Simulation summary

| Crystal | Space group | System | Functional | Remark | Result |
|---|---|---|---|---|---|
| amorphous-phase Si2N2O | - | reaction Si-N + NH3 → Si-NH2 + H-N of one molecule with one Si-N bond, at one 1.69 Å bond picked as typical, with the attacked Si bonded to 1 O and 3 N, and the leaving N to 3 Si at angles of 90° and 156° to the bond | r²SCAN+rVV10 | this method missed its lab check on reaction energies; a learned potential made the glass; other bonds change too; the attacked bond doesn't fully break | reaction energy (from the free gas and the empty glass, negative if favourable) 1.54 eV |
| Ga2O3 with an amorphous structure | - | O atom (bonded to 3 Ga; 3.96 Å from the defect) at interstitial H (charge +1; as a hydroxyl; nearest metals Ga at 2.4 Å, Ga at 2.5 Å, Ga at 2.6 Å, Ga at 2.6 Å and Ga at 2.7 Å) | r2SCAN meta-GGA | such values missed their lab check; a learned potential made the glass | quadrupole coupling C_Q of ¹⁷O 5.14 MHz; field-gradient asymmetry η 0.27 |
| alpha-quartz SiO2 | P3221 | interstitial Cu, charge +2, spin 1/2, about C1 symmetry, nucleus: Si with 4 O at 1.57 to 1.69 Å, 2.76 Å from the atom with the most spin, the lower in isotropic coupling's size of 2 such | HSE06 hybrid DFT | the isotropic part lacks core polarization | principal ²⁹Si hyperfine value (smallest in size) 2.49 MHz; principal ²⁹Si hyperfine value (middle in size) 3.67 MHz; principal ²⁹Si hyperfine value (largest in size) 4.37 MHz |
| bare Si(100), with buckled dimers (p(2×2)) | - | one impact of a neutral 15 eV Ar atom, incident along the normal, on a line that passes 1.79 Å from Si at the top and 0.84 Å from Si 1.4 Å below the top, slab at 0 K, depths below the host's highest atom, negative above it | r²SCAN molecular dynamics | one trajectory, not a mean | gain in potential energy (at 1.3 fs) 0.00 eV; gain in potential energy (at 8.9 fs) 0.11 eV; gain in potential energy (at 16.6 fs) 0.56 eV; gain in potential energy (at 24.5 fs) 1.74 eV; gain in potential energy (at 33 fs) 3.76 eV; gain in potential energy (at 42.6 fs) 5.53 eV |
| polar Pca2₁ phase of HfO2 with 3.12 cat.% Sn | - | stress-free, one quasi-random Hf31SnO64 cell, uniform polarization reversal through the tetragonal structure | r²SCAN+rVV10 | - | volume per cation site (at the transition state) 33.19 Å³; computed band gap (at the transition state) 4.77 eV |
| amorphous In-Ga-O with In:Ga = 3:1 | - | O atom (bonded to 3 In; 3.70 Å from the defect) at interstitial H (charge -1; as H on metal; nearest metals In at 1.8 Å, In at 2.0 Å, Ga at 2.4 Å, In at 2.9 Å and In at 3.5 Å) | r2SCAN meta-GGA | not checked against measurements; a learned potential made the glass; usually not the lowest form at this charge; includes a lasting rearrangement of the glass; without the cell's charged background, about 0.2 eV higher per unit of positive charge; with the core hole its sign may differ | initial-state O 1s binding-energy shift (relative to its element's mean in the defect-free film) 0.05 eV; initial-state O 1s binding-energy shift (relative to the same atom without the defect) 0.16 eV |
| melt-quenched amorphous InGaZnO4 (quench rate 3 K/ps) | - | Ga atom (bonded to 4 O; 2.70 Å from the defect) at interstitial H (charge -1; as H on metal; nearest metals In at 1.7 Å, Zn at 2.5 Å, Ga at 2.7 Å, Ga at 2.7 Å and Ga at 3.6 Å) | r2SCAN meta-GGA | such values missed their lab check; a learned potential made the glass; usually not the lowest form at this charge; includes a lasting rearrangement of the glass | quadrupole coupling C_Q of ⁷¹Ga 35.6 MHz; field-gradient asymmetry η 0.26 |
| InP | - | substitutional Bi on the P site, neutral | PBEsol (partly with r²SCAN force constants) + T-matrix and Boltzmann transport | the same calculation in r2SCAN missed its lab check | lattice thermal conductivity at 300 K (1e17 defects/cm³) 50.6 W/(m K); lattice thermal conductivity at 300 K (1e18 defects/cm³) 46.9 W/(m K); lattice thermal conductivity at 300 K (1e19 defects/cm³) 35.2 W/(m K); lattice thermal conductivity at 300 K (1e20 defects/cm³) 18.6 W/(m K); lattice thermal conductivity at 300 K (1e21 defects/cm³) 7.40 W/(m K) |
| an extra K atom in amorphous WN | - | relaxed from the largest voids, mean over sites | r2SCAN meta-GGA | not checked against measurements; a learned potential made the glass | solution energy (against bulk K) 1.11 eV |
| amorphous HfO2 with 6.7 OH per nm² | - | reaction Ru(C6H6)(chd) → Ru(C6H6)* + chd (Ru(C6H6)(chd) = (benzene)(1,3-cyclohexadiene)ruthenium), 1.19 nm² cell | optB88-vdW//r²SCAN+rVV10 | not checked against measurements; one patch of a glass that a learned potential made | reaction energy (from the separated reactants to the adsorbed products) 0.86 eV; reaction energy (from the separated reactants to the separated products) 1.72 eV; desorption energy of the gaseous product 0.86 eV |
| bare Cu(111) surface | - | reaction Ti(NMe2)4 → Ti(NMe2)3* + NMe2* (dissociative adsorption), 0.88 nm² cell | RPBE//r²SCAN+rVV10 | not checked against measurements | adsorption energy before reaction (negative if bound) 1.79 eV; reaction energy (from the separated reactants to the product) 2.33 eV; reaction energy (from the separated reactants to the product, at the best site found) 1.81 eV |
| solid Ru(tfac)2(CO)2 | - | molecular crystal, space group P-1, 2 formula units per primitive cell, an ordered model of a disordered crystal | rev-vdW-DF2 | this method missed its lab check on differences between like compounds; this functional's sublimation energies depend on the pseudopotentials | static sublimation energy (no vibrations) 104.9 kJ/mol; sublimation enthalpy at 298 K 99.8 kJ/mol; energy to separate the crystal into unrelaxed molecules 109.3 kJ/mol; energy change of a free molecule on relaxing from its shape in the crystal -4.3 kJ/mol |
| In2O3 with an amorphous structure | - | In atom (bonded to 6 O; to 5 O without the defect; 3.84 Å from the defect) at an O vacancy holding one H (charge +1; as H on metal; the missing O was bonded to 4 In; nearest metals In at 2.2 Å, In at 2.2 Å, In at 2.4 Å, In at 2.6 Å and In at 3.6 Å) | HSE06 on r²SCAN geometries | such values missed their lab check, which had only other elements; a learned potential made the glass; includes a lasting rearrangement of the glass; the sign means little, as η is near 1 | quadrupole coupling C_Q of ¹¹⁵In 273 MHz |
| amorphous In-Zn-O with In:Zn = 1:3 | - | O atom (bonded to 1 In and 3 Zn; 2.68 Å from the defect) at interstitial H (charge -1; as H on metal; nearest metals Zn at 1.6 Å, Zn at 1.7 Å, Zn at 2.6 Å, Zn at 2.6 Å and Zn at 2.8 Å) | LAK on r²SCAN geometries | such values missed their lab check; a learned potential made the glass; usually not the lowest form at this charge; includes a lasting rearrangement of the glass | quadrupole coupling C_Q of ¹⁷O 2.44 MHz |
| an extra Cu atom in amorphous Al2SiO5 | - | charge 0, mean over cells' lowest sites | PBEsol on r²SCAN geometries | not checked against measurements; a learned potential made the glass | solution energy (against bulk Cu) 2.75 eV; solution energy (against a free Cu atom) -1.32 eV |
| the reaction CH3NH2* → CH3* + NH2* on Al-terminated θ-CuAl2(001) | - | - | harmonic transition-state theory on RPBE//rev-vdW-DF2 | - | log10 of the forward rate constant in s⁻¹ (200 °C) -6.7; log10 of the forward rate constant in s⁻¹ (300 °C) -3.2; log10 of the forward rate constant in s⁻¹ (400 °C) -0.7; log10 of the backward rate constant in s⁻¹ (300 °C, per site at unit coverages) -13.0; log10 of the reaction probability per collision from the gas (300 °C) -14.9 |
| thiophene adsorbed on Co(0001), with a full layer of H in fcc hollows | - | coverage 1.19 per nm², intact | vdW-DF2 | not checked against measurements; at best metastable, as a reacted form is lower in r2SCAN+rVV10 | adsorption energy (negative if bound) -0.40 eV |
| oxygen vacancy with incorporated hydrogen near the interface of amorphous SiO2 on amorphous InGaZnO4, model 2 | - | 6.6 Å into the amorphous InGaZnO4 from interface 1 | TASK | one site in one model; the glass itself may hold the carrier; the passivant doesn't stay bonded at the defect; includes a wider rearrangement of the stack; its depth differs with its charge; the same calculation in HSE06 missed its lab check | transition level above valence band of amorphous InGaZnO4 (+3/+1) 2.25 eV |
| the reaction MoCp(CO)2(NO)(g) + 3/2 N2H4(g) → Mo(s) + 4 HCN(g) + 3 CO(g) + 7/2 H2(g) | - | - | RPBE//rev-vdW-DF2 | this method missed its lab check, putting depositions too far uphill | electronic reaction energy 5.45 eV; reaction free energy with each gas at 1 bar (200 °C) -1.27 eV; reaction free energy with each gas at 1 bar (300 °C) -2.42 eV; reaction free energy with each gas at 1 bar (400 °C) -3.58 eV |
| the aqueous cleavage of the Si-O bond of SiF3-OGe(OH)3 (a cluster model of SiGe's oxide) by HF | - | 3 further explicit waters, etchant at 1 mol/L, associative path | ωB97M-V/SMD//B3LYP-D4 | this method missed its lab check | electronic energy of the third intermediate relative to the separated reactants (adduct) -83.5 kJ/mol; electronic energy of the fourth transition state relative to the separated reactants (H transfer) -58.6 kJ/mol; electronic energy of the fourth intermediate relative to the separated reactants (adduct) -57.7 kJ/mol; electronic energy of the fifth transition state relative to the separated reactants (Si-O breaks) -56.0 kJ/mol; electronic energy of the product complex relative to the separated reactants -72.5 kJ/mol |
| one Al solute atom at a substitutional site 3.4 Å under the FM Ni(100) surface | - | - | rev-vdW-DF2 | - | height of Al above the clean surface's top atoms -3.43 Å; displacement of Al from the lattice site 0.02 Å; distance from Al to the nearest Ni 2.47 Å; Bader charge of Al 1.93 e; change in the slab's magnetic moment -2.4 μB; largest displacement of a host atom 0.05 Å |
| third transition state in the aqueous cleavage of the Si-O bond of SiF3-OB(OH)3⁻ (a cluster model of borosilicate glass) by HF2⁻ | - | 3 further explicit waters, etchant at 1 mol/L, associative path; at this point: H transfer | B3LYP-D4/C-PCM | continuum solvation is poor at so high a charge | Si-O distance (bond to the leaving group) 1.875 Å; magnitude of the imaginary frequency 600 cm-1 |
| fifth intermediate in the aqueous cleavage of the Si-N bond of Si(NH2)F2-NHSiH3 (a cluster model of silicon nitride) by F⁻ | - | 3 further explicit waters, etchant at 1 mol/L, associative path; at this point: adduct | ωB97M-V/SMD//B3LYP-D4 | - | Si-N Wiberg bond order (bond to the leaving group) 0.46; intrinsic atomic orbital charge on the central Si 1.91 e; intrinsic atomic orbital charge on the leaving N -0.97 e; Si-O Wiberg bond order (new bond) 0.59 |
| gas-phase reaction e + CHFBr → CHBr + F⁺ + 2e | - | - | r²SCAN-D4//ωB97X-D3(BJ) | not checked against measurements; a ground state's spin is unsure | thermochemical threshold energy at 0 K 22.49 eV |